Q: What does hybrid DFT (HSE06) give for an O vacancy near the interface of orthorhombic Hf0.5Zr0.5O2(100) on amorphous Al2O3 (0.7 Å deep in the a-Al2O3 layer measured from interface 1, bonded to 2 Al and 1 Hf) (remark: one site in one model; shallow levels aren't counted; a lower structure may be missing)?
A: The lowest-formation-energy charge state at the VBM of orthorhombic Hf0.5Zr0.5O2 is 2 e and the q_stable at EF = E_CBM of orthorhombic Hf0.5Zr0.5O2 is 0.00 e.